| formula | space group | method | density of states within about 0.2 eV of the Fermi level [states/eV per atom] |
|---|---|---|---|
| La2CoLiC | P4/mmm | r2SCAN+rVV10 | 0.518 |